Computed values

PBEsol predicts that Ga$_2$CO in R3m has an electronic density of states near the Fermi level (within about 0.2 eV) of 0.126 states/eV per atom, a G$_{VRH}$ of 59.01 GPa, a VRH-averaged elastic modulus E of 155.7 GPa, a single-crystal elastic constant C11 of 255.2 GPa, a single-crystal elastic constant C12 of 136.4 GPa and a single-crystal elastic constant C13 of 70.50 GPa.
PBEsol gives a film with its surfaces parallel to the (001) planes of Sr$_2$FeO$_4$ (slab thickness of about 12 Å, indexed in the ordered cell, Sr atoms nearest the surface replaced with Mg) an electronic density of states near the Fermi level (within about 0.2 eV) of 0.181 states/eV per atom, a spin polarization ratio near the Fermi energy of -36.72 % and a maximum spin magnetic moment on a single atom of 2.597 μB.